Computed values

r²SCAN on r²SCAN+rVV10 geometries gives one CO molecule in amorphous silicon oxycarbide with 9% C and no H (modelled as Si42C10O64) (at one cell's bottleneck, in a ring of 10 Si, 1 C and 9 O atoms, centred 2.35 Å from the nearest atom of the undisturbed glass, closest contact C to O 2.55 Å) (remark: not checked against measurements; the glass is a bond-switching model; for the intact gas, which may also react with the glass) an E_TS − E_gas for permeation (TS: highest point of the easiest path through the glass, gas: free-gas reference state) of 0.73 eV and a migration barrier from the lowest-energy site to the highest saddle point on the most favorable path through the glass of 0.85 eV.
HSE06 on r²SCAN+rVV10 geometries predicts that Ca-doped tetragonal (P42/nmc) Hf0.5Zr0.5O2 with Ca on 9.38% of cation sites and compensating vacancies on 4.69% of O sites (σ = 0, single SQS configuration, Zr15Hf14Ca3O61) (remark: the same calculation in r2SCAN+rVV10 missed its lab check; a more distorted form of the stress-free polar phase is lower; the tetragonal cell is distorted, and is tetragonal only on average; nearer to cubic than to tetragonal) has a total energy relative to the ferroelectric orthorhombic phase (Pca21) of -77.9 meV per formula unit.
CCSD(T)//ωB97X-D3(BJ) gives the gas-phase dissociative electron attachment e⁻ + StBu → (CH3)2CS + CH3⁻ (parent molecule: tert-butanethiyl radical) (remark: not checked against measurements) a thermochemical onset at 0 K of 1.29 eV.
HSE06 ΔSCF on r²SCAN geometries gives C on Si's site next to P on Si's site in 4H-SiC in P63mc (4H polytype, charge +1, on the Si site with 4 C at 1.88 to 1.89 Å, atom: Si with 4 C at 1.88 to 1.95 Å, 3.1 Å from the defect) (remark: such values missed their lab check; the frozen core may make Si's shifts 10 to 20% too large) a ΔE_B(Si 2p) relative to the same site in the perfect lattice of 0.53 eV and a Si 2p core-level shift with respect to the site-averaged pristine bulk value of 0.51 eV.
RPBE//rev-vdW-DF2 gives RuF(ad) + H(ad) → Ru(ad) + HF(ad) on Ru(0001) (remark: the saddle is only one stage's, and another may be higher; DFT didn't follow the whole path) an E_a relative to separately adsorbed reactants of 1.63 eV.
r²SCAN gives a Si dangling bond with three Si back-bonds near the SiO2/Si0.75Ge0.25(001) interface, the Si0.75Ge0.25 strained to Si (0.8 Å into the Si0.75Ge0.25 from interface 2, total charge 0, reaction: Si-F + H2O → Si-OH + HF) (remark: one path at one site in one model; may include a change elsewhere in the stack; not checked against measurements) an energy of the initial state with respect to a lone neutral passivated site and a free H2O molecule of 0.43 eV, a transition-state energy relative to the isolated neutral passivated site and gas-phase H2O of 1.13 eV and an energy of the reaction end point, taking the isolated charge-neutral passivated site plus H2O(g) as zero of 0.75 eV.
HSE06 band edges on the r²SCAN+rVV10 line-up predicts that a P4mm PbTiO3(001) slab between two SrO-terminated SrRuO3(001) electrodes held at the same potential (17 cation planes thick, ending in TiO2, cubic perovskite SrRuO3 strained to fit the film, abrupt single-domain model, with Hf in place of all the outermost cations at its top interface, polarized away from the top interface) (remark: this method missed its lab check; sensitive to spin; carriers spilled into the film in r2SCAN+rVV10, so barriers and fields reflect a pinned band edge, not the interface) has a Φ_n (P pointing away from the interface) of 1.51 eV, a Φ_n (P pointing toward the interface) of 0.09 eV, a p-type SBH (polarization away from the interface) of 1.36 eV and a p-type Schottky barrier with polarisation pointing towards the interface of 2.77 eV.
harmonic transition-state theory on optB88-vdW//rev-vdW-DF2 predicts that AlH2I(a) → AlHI(a) + H(a) on the Cu(111) facet (remark: the same calculation in rev-vdW-DF2 missed its lab check on barriers; an adsorbate has partly split) has a log10 of the reverse rate constant in s⁻¹ at 300 °C, per site at unit coverages of 11.8.
r²SCAN + harmonic transition-state theory predicts that a Si dangling-bond trap with three C back-bonds near the nitridated SiO2/4H-SiC interface on the polar faces (0.7 Å into the 4H-SiC from interface 1, the Si face, (0001), of 4H-SiC against nitrided SiO2, total charge 0, reaction: Si• + HF → Si-F + H) (remark: one path at one site in one model; the products have a lower arrangement; only H's modes are counted; no tunnelling; not checked against measurements) has a ratio of reverse rate constants for H and D, k_r(H)/k_r(D), at 125 °C of 1.2 and a ratio of reverse rate constants for H and D, k_r(H)/k_r(D), at 400 °C of 1.3.
ωB97M-V/C-PCM//B3LYP-D4 gives the aqueous reaction Si(NH2)3(N(SiH3)2) + H3PO4 → Si(NH2)3(OP(O)(OH)2) + SiH3(NHSiH3) (pure water as a continuum only, non-dissociated solutes at 1 mol/L) (remark: checked against only a few measurements) a Gibbs free energy of reaction at 25 °C of -64.7 kJ/mol.
GGA-PBEsol predicts that wurtzite-structure GaN with 16.7% of its cation sites occupied by Gd ((0001)-oriented film at -3% biaxial strain, single Ga40Gd8N48 special quasirandom structure) (remark: not checked against measurements) has a static dielectric constant perpendicular to c at fixed strain of 11.00 and a κ_33 (static, fixed strain) of 12.56.
binary-encounter-Bethe (BEB) theory on Hartree-Fock orbitals with an ωB97M-V threshold gives gaseous C2H5Cl (name: chloroethane) a total electron-impact ionization cross section at the peak of 8.83 Å².